First-principles data

When ordered Mg0.5Hg0.5As4 in P21 (temperature: 300) is calculated with derived from AMSET without the carriers' screening of phonons (r²SCAN's bands fitted to HSE06's, with spin-orbit coupling), and from the phonons' Boltzmann equation (r²SCAN), the peak figure of merit with electrons at 600 K for the lattice scaled from 300 K is 1.31.

When α-SnSe in Pnma (temperature: 300) is calculated with derived from AMSET without the carriers' screening of phonons (r²SCAN's bands fitted to HSE06's, with spin-orbit coupling), and from the phonons' Boltzmann equation (r²SCAN+rVV10), the peak figure of merit with electrons at 600 K for the lattice scaled from 300 K is 0.58.

We ran derived from AMSET without the carriers' screening of phonons (r²SCAN's bands fitted to HSE06's, with spin-orbit coupling), and from the phonons' Boltzmann equation (r²SCAN+rVV10) on HgMgBaSb2 in Pnma (temperature: 300) and found that its peak figure of merit with electrons at 600 K for the lattice scaled from 300 K is 1.65.

When Cs2NaSn3Sb3 in P3m1 (temperature: 300) is calculated with derived from AMSET without the carriers' screening of phonons (r²SCAN's bands fitted to HSE06's, with spin-orbit coupling), and from the phonons' Boltzmann equation (r²SCAN+rVV10), the peak figure of merit with electrons at 600 K for the lattice scaled from 300 K is 1.85.

When Th3P4-type Th3As4 (temperature: 300) is calculated with derived from AMSET without the carriers' screening of phonons (r²SCAN's bands fitted to HSE06's, with spin-orbit coupling), and from the phonons' Boltzmann equation (r²SCAN), the peak figure of merit with electrons at 600 K for the lattice scaled from 300 K is 0.51.

When SnAl2MgSb4 in I-4 (temperature: 300) is calculated with derived from AMSET without the carriers' screening of phonons (r²SCAN's bands fitted to HSE06's, with spin-orbit coupling), and from the phonons' Boltzmann equation (r²SCAN+rVV10), the peak figure of merit with electrons at 600 K for the lattice scaled from 300 K is 0.26.

We ran derived from AMSET without the carriers' screening of phonons (r²SCAN's bands fitted to HSE06's, with spin-orbit coupling), and from the phonons' Boltzmann equation (r²SCAN+rVV10) on PdCs2C2 in P-3m1 (temperature: 300) and found that its peak figure of merit with electrons at 600 K for the lattice scaled from 300 K is 0.16.

We ran derived from AMSET without the carriers' screening of phonons (r²SCAN's bands fitted to HSE06's, with spin-orbit coupling), and from the phonons' Boltzmann equation (r²SCAN+rVV10) on In2GaAlSiTe4 in P-3m1 and found that its peak figure of merit with electrons at 600 K for the lattice scaled from 300 K is 0.33.

When InGaTe2 in R3m (temperature: 300) is calculated with derived from AMSET without the carriers' screening of phonons (r²SCAN's bands fitted to HSE06's, with spin-orbit coupling), and from the phonons' Boltzmann equation (r²SCAN+rVV10), the peak figure of merit with electrons at 600 K for the lattice scaled from 300 K is 0.41.

When NbTeI3 in P2/c (temperature: 300) is calculated with derived from AMSET without the carriers' screening of phonons (r²SCAN's bands fitted to HSE06's, with spin-orbit coupling), and from the phonons' Boltzmann equation (r²SCAN+rVV10), the peak figure of merit with electrons at 600 K for the lattice scaled from 300 K is 0.38.

We ran derived from AMSET without the carriers' screening of phonons (r²SCAN's bands fitted to HSE06's, with spin-orbit coupling), and from the phonons' Boltzmann equation (r²SCAN+rVV10) on Au3SbS3 in R3c (temperature: 600, bands: hse06, carriers: electrons, doping: 19) and found that its peak figure of merit with electrons at 600 K for the lattice scaled from 300 K is 1.83.

We ran derived from AMSET without the carriers' screening of phonons (r²SCAN's bands fitted to HSE06's, with spin-orbit coupling), and from the phonons' Boltzmann equation (r²SCAN+rVV10) on BaCdZnSb2 in Pnma (temperature: 300) and found that its peak figure of merit with electrons at 600 K for the lattice scaled from 300 K is 1.33.

We ran derived from AMSET without the carriers' screening of phonons (r²SCAN's bands fitted to HSE06's, with spin-orbit coupling), and from the phonons' Boltzmann equation (r²SCAN+rVV10) on HgS in C2/c (temperature: 300) and found that its peak figure of merit with electrons at 600 K for the lattice scaled from 300 K is 0.71.

We ran derived from AMSET without the carriers' screening of phonons (r²SCAN's bands fitted to HSE06's, with spin-orbit coupling), and from the phonons' Boltzmann equation (r²SCAN+rVV10) on Tl2InGaTe4 in P4/nbm and found that its peak figure of merit with electrons at 600 K for the lattice scaled from 300 K is 1.92.

We ran derived from AMSET without the carriers' screening of phonons (r²SCAN's bands fitted to HSE06's, with spin-orbit coupling), and from the phonons' Boltzmann equation (r²SCAN) on Ag5YBa2S6 in C2/m and found that its peak figure of merit with electrons at 600 K for the lattice scaled from 300 K is 0.39.

When PdBr2 in R-3 is calculated with derived from AMSET without the carriers' screening of phonons (r²SCAN's bands fitted to HSE06's, with spin-orbit coupling), and from the phonons' Boltzmann equation (r²SCAN+rVV10), the peak figure of merit with electrons at 600 K for the lattice scaled from 300 K is 0.66.

When stannite-type HgCu2GeS4 is calculated with derived from AMSET without the carriers' screening of phonons (r²SCAN's bands fitted to HSE06's, with spin-orbit coupling), and from the phonons' Boltzmann equation (r²SCAN), the peak figure of merit with electrons at 600 K for the lattice scaled from 300 K is 0.34.

We ran derived from AMSET without the carriers' screening of phonons (r²SCAN's bands fitted to HSE06's, with spin-orbit coupling), and from the phonons' Boltzmann equation (r²SCAN) on BeZnSb4 in P41 (temperature: 300) and found that its peak figure of merit with electrons at 600 K for the lattice scaled from 300 K is 1.04.

We ran derived from AMSET without the carriers' screening of phonons (r²SCAN's bands fitted to HSE06's, with spin-orbit coupling), and from the phonons' Boltzmann equation (r²SCAN+rVV10) on Se5S in C2/c (temperature: 300) and found that its peak figure of merit with electrons at 600 K for the lattice scaled from 300 K is 2.06.

We ran derived from AMSET without the carriers' screening of phonons (r²SCAN's bands fitted to HSE06's, with spin-orbit coupling), and from the phonons' Boltzmann equation (r²SCAN+rVV10) on KTlIn2TeSe3 in P21 (temperature: 600, bands: hse06, carriers: electrons, doping: 19) and found that its peak figure of merit with electrons at 600 K for the lattice scaled from 300 K is 1.18.

When HfCuTlTe3 in P21/m (temperature: 300) is calculated with derived from AMSET without the carriers' screening of phonons (r²SCAN's bands fitted to HSE06's, with spin-orbit coupling), and from the phonons' Boltzmann equation (r²SCAN+rVV10), the peak figure of merit with electrons at 600 K for the lattice scaled from 300 K is 1.46.

When SnZnHgTe4 in I-4 (temperature: 300) is calculated with derived from AMSET without the carriers' screening of phonons (r²SCAN's bands fitted to HSE06's, with spin-orbit coupling), and from the phonons' Boltzmann equation (r²SCAN+rVV10), the peak figure of merit with electrons at 600 K for the lattice scaled from 300 K is 0.93.

We ran derived from AMSET without the carriers' screening of phonons (r²SCAN's bands fitted to HSE06's, with spin-orbit coupling), and from the phonons' Boltzmann equation (r²SCAN+rVV10) on Sn3TeSe2 in Pnma (temperature: 300) and found that its peak figure of merit with electrons at 600 K for the lattice scaled from 300 K is 1.53.

When SnGeS2 in P21/c (temperature: 300) is calculated with derived from AMSET without the carriers' screening of phonons (r²SCAN's bands fitted to HSE06's, with spin-orbit coupling), and from the phonons' Boltzmann equation (r²SCAN+rVV10), the peak figure of merit with electrons at 600 K for the lattice scaled from 300 K is 0.76.

When cinnabar-type HgSe (temperature: 300) is calculated with derived from AMSET without the carriers' screening of phonons (r²SCAN's bands fitted to HSE06's, with spin-orbit coupling), and from the phonons' Boltzmann equation (r²SCAN+rVV10), the peak figure of merit with electrons at 600 K for the lattice scaled from 300 K is 0.71.

We ran derived from AMSET without the carriers' screening of phonons (r²SCAN's bands fitted to HSE06's, with spin-orbit coupling), and from the phonons' Boltzmann equation (r²SCAN+rVV10) on AgInTe2 in I-42d (temperature: 300) and found that its peak figure of merit with electrons at 600 K for the lattice scaled from 300 K is 0.46.

We ran derived from AMSET without the carriers' screening of phonons (r²SCAN's bands fitted to HSE06's, with spin-orbit coupling), and from the phonons' Boltzmann equation (r²SCAN+rVV10) on Au2SbAsTe2 in Cc (temperature: 300) and found that its peak figure of merit with electrons at 600 K for the lattice scaled from 300 K is 2.33.

When AlNaAs4 in Pnma (temperature: 300) is calculated with derived from AMSET without the carriers' screening of phonons (r²SCAN's bands fitted to HSE06's, with spin-orbit coupling), and from the phonons' Boltzmann equation (r²SCAN+rVV10), the peak figure of merit with electrons at 600 K for the lattice scaled from 300 K is 0.76.

We ran derived from AMSET without the carriers' screening of phonons (r²SCAN's bands fitted to HSE06's, with spin-orbit coupling), and from the phonons' Boltzmann equation (r²SCAN+U) on Pd2Ni2Ag6LiNaO12 in R3 (temperature: 300) and found that its peak figure of merit with electrons at 600 K for the lattice scaled from 300 K is 0.4.

When Bi2OSe2 in P4/nmm (temperature: 300) is calculated with derived from AMSET without the carriers' screening of phonons (r²SCAN's bands fitted to HSE06's, with spin-orbit coupling), and from the phonons' Boltzmann equation (r²SCAN+rVV10), the peak figure of merit with electrons at 600 K for the lattice scaled from 300 K is 0.89.

When TaAuCu2Te4 in P-42m (temperature: 300) is calculated with derived from AMSET without the carriers' screening of phonons (r²SCAN's bands fitted to HSE06's, with spin-orbit coupling), and from the phonons' Boltzmann equation (r²SCAN), the peak figure of merit with electrons at 600 K for the lattice scaled from 300 K is 0.57.

When InSe in Pnnm (temperature: 300) is calculated with derived from AMSET without the carriers' screening of phonons (r²SCAN's bands fitted to HSE06's, with spin-orbit coupling), and from the phonons' Boltzmann equation (r²SCAN+rVV10), the peak figure of merit with electrons at 600 K for the lattice scaled from 300 K is 0.3.